First-principles data

- zinc blende GeSi (No. 216), cobalt on the silicon site, ordered cell, neutral defect with 1 unpaired spin: hybrid DFT (HSE06) (remark: rough, as its electronic state depends on the k-points) smallest eigenvalue of the on-site force-constant matrix of Co 8.8 eV/Å², on-site IFC of Co (intermediate axis) 8.8 eV/Å², maximum principal value of the onsite force-constant tensor Φii of the cobalt atom 11.6 eV/Å²